crystal  symmetry  system  theory  remark  result
Sn2Te3  R-3m  sheet, 2 layers  LDA  doubtful  DOS near EF (about ±0.2 eV) 0.541 states/eV per atom
TiSnPt2Se8  Cm, No. 8  -  rVV10  -  DOS near EF (about ±0.4 eV) 0.231 states/eV per atom